DFT results

- CuAsO2 (P-1, No. 2): HSE06+D3(BJ) mean electron mass 0.91 m_e